crystal & symmetry & case & theory & remark & a$_{iso}$(⁹¹Zr) [MHz] \\
\hline
ordered Hf$_{0.5}$Zr$_{0.5}$O$_2$ & No. 7 & Cu-for-Hf substitution, polar orthorhombic phase, Hf and Zr in alternate (001) planes, charge +2, spin 3/2, about C1 symmetry, nucleus: Zr with 7 O at 2.02 to 2.27 Å, 4.8 Å from the atom with the most spin & r²SCAN on HSE06 geometries & hardly checked against measurements for such a metal; a lower, rearranged state exists; the isotropic part is numerically unsure by about 3 MHz; the isotropic part lacks core polarization; in a test radical the isotropic part was over 25% off the all-electron value & 4.24 \\
monoclinic ZrO2 & P21/c & interstitial N, charge 0, spin 1/2, about C1 symmetry, nucleus: Zr with 7 O at 2.10 to 2.32 Å and 1 N at 2.20 Å, 2.2 Å from the atom with the most spin & PBEsol on HSE06 geometries & this charge is never the stable one; the isotropic part is numerically unsure by about 3 MHz; the isotropic part lacks core polarization & 4.75 \\